First-principles data

formula	space group	system	theory	calculated band gap [eV]
K2Ba2GaBO6	Cm	-	HSE06	4.01
CaZrPbO5	P-1	+2.4% uniaxial strain along [100], other dimensions held	HSE06	2.83
Sr2TeCl2	P-3m1	-	HSE06	3.88
Ca2AgPt3	R-3m	-	HISS	0.00